Computed values

orthorhombic BaMgS2 [Pmmn] / HISS / calculated E_gap: 3.6 eV
trigonal Mg3S5Te3Zn5 [P3m1], antimony at the zinc position (site 5 of 5), 1 out of 15 / BEEF-vdW (remark: doubtful: it includes the strain energy of another functional's geometry) / energy of substitution: 2.4 eV
monoclinic Lu2O7SiTi [Cm], nitrogen at the oxygen position (site 3 of 5), 1 out of 21 / HSE06 hybrid DFT / calculated widest gap in the density of states around E_F: 2.510 eV / calculated energy of the lowest unoccupied state relative to the highest occupied state: 2.449 eV / total magnetic moment per cell: 1 Bohr magnetons / max. atomic spin moment m_s: 0.566 Bohr magnetons
tetragonal N2OZr2 [I4/mmm] / r2SCAN meta-GGA / calculated E_gap: 2.0 eV
cubic magnesium germanide / DFT-LDA / volume: 21 A^3/atom
Ta5W5Mo2 [C2/m], neutral Ta vacancy (next to 2 Mo, 2 Ta and 4 W), 36-atom cell / DFT (PBEsol) / density of states within about 0.4 eV of the Fermi energy: 0.640 states/eV per atom
MgZn2Te3 [Cmc21], (010) surface, 11.4 Å film / HSE06 hybrid DFT / mean nearest-neighbor separation: 2.671 angstrom / separation of the film's two opposite outermost atomic planes: 9.322 angstrom / smallest interatomic separation: 2.656 angstrom
tetragonal CoIrRu [I4mm], indium at the ruthenium position, 1 out of 9 / PBEsol+DMFT / largest persistent d-electron local moment in the paramagnet: 0.626 Bohr magnetons / largest instantaneous d-electron local moment: 1.625 Bohr magnetons
tetragonal BaIn3Mg [I-4m2] / DFT (PBEsol) / density of states within about 0.2 eV of the Fermi energy: 0.322 states/eV per atom
V2Ru [P-3m1] / r2SCAN meta-GGA / enthalpy of formation: -0.4 eV atom⁻¹
Ag2Sn3Se8 [C2/m], In substituting for Sn (site 2 of 2), 1 in 6 / DFT (PBEsol) / energy of substitution: 0.2 eV
monoclinic Nb4S2Se2Ta [C2/m], phosphorus at the sulfur position, 1 out of 6 / r2SCAN meta-GGA / energy of substitution: 0.1 eV
triclinic Al8Ga2V [P-1] / DFT (PBEsol) (remark: without LO-TO splitting) / maximum zone-center phonon frequency (no LO-TO splitting): 334 cm-1
tetragonal In3O2Y6 [I4/mmm], (101) surface, thickness t = 4.6 Å / MACE-MPA-0 (machine-learned potential) / surface energy per unit area: 0.8 J/m²
monoclinic Br6CdTaV [Cm] / HSE06+D3(BJ) / max. atomic spin moment m_s: 2.294 Bohr magnetons
rhombohedral Bi3S4 [R-3m], sheet, layer count 2 / r2SCAN+D3(BJ) / mean nearest-neighbor separation: 2.780 angstrom / vertical distance between the top and bottom atoms: 21.58 angstrom / average spacing between adjacent layers: 12.16 angstrom
orthorhombic barium metasilicate [P212121], (001) surface, thickness t = 12.4 Å / HSE06 hybrid DFT / surface energy per unit area: 0.4 J/m²
Sc7Co2Se2 [Imm2] / r2SCAN meta-GGA / enthalpy of formation: -0.8 eV atom⁻¹
Zr2Ti2CrN5 [I4mm], (110) surface, 6.6 Å film / DFT (PBEsol) (remark: not the ground state) / density of states within about 0.2 eV of the Fermi energy: 0.330 states/eV per atom / spin polarisation near the Fermi level: -7.27 % / max. atomic spin moment m_s: 2.475 Bohr magnetons
rhombohedral AcCsS2 [R-3m], (11-20) surface, thickness t = 8.9 Å / HSEsol / electron affinity: 1.5 eV
MgHgPbSiP4 [I-4] / DFT (PBEsol) / volume: 23 A^3/atom
trigonal Hf3S5Se5Sn2 [P3m1], indium at the tin position (site 2 of 2), 1 out of 6 / BEEF-vdW (remark: doubtful: it includes the strain energy of another functional's geometry) / energy of substitution: 0.4 eV
tetragonal ordered PbSe0.4Te0.6 [I4/mmm] / HSE06 hybrid DFT / volume: 33 A^3/atom
RbCl2 [I4/mmm], (100) surface, 6.7 Å film / HISS / calculated smallest direct gap: 3.742 eV